Calculated properties

When Nb4AgAu11 (Amm2) (middle pair) is calculated with PET-OMAD-S (machine-learned potential), the pair interaction energy (negative = attractive) is -0.003 eV. When tetragonal PtNi2Cu3Al6 (#99) is calculated with r2SCAN+rVV10, the density of states N(E) averaged over approximately E_F ± 0.4 eV is 0.244 states/eV per atom. When an orthorhombic Y2PdGe(010) slab (#38) (5.8 Å film) is calculated with WC (remark: doubtful: it includes the strain energy of another functional's geometry), the surface energy per unit area is 1.61 J/m^2. We ran mBEEF on a neutral Cu antisite on the Ag site in tetragonal Ag2CuSnSe4 (#121) (32-atom cell) and found that its density of states N(E) averaged over approximately E_F ± 0.4 eV is 0.517 states/eV per atom. We ran N12 on a cubic Mg2NbIr(110) slab (#216) (13.5 Å film) and found that its electron work function is 3.65 eV. We ran SevenNet-l3i5 (machine-learned potential) on Nb incorporated on the vanadium sublattice in orthorhombic VPd4Cu3 (#51) (1 in 4) and found that its ΔE_sub is -0.59 eV. When Cl substituting for O (next to 1 Cd, 3 Na and 2 Sn) in Na2CdSnO4 (P2/m) (1 in 16) is calculated with r²SCAN, the cell length a is 5.841 angstrom, the lattice parameter b is 3.300 angstrom, the cell length c is 5.883 angstrom, the average distance from the impurity site to the 6 nearest atoms is 2.639 angstrom and the ΔV/V (per-atom volumes) is 6.253 %. We ran PET-OMat-S (machine-learned potential) on a cubic YbPb3(111) slab (#221) (5.6 Å film) and found that its surface energy per unit area is 0.43 J/m^2.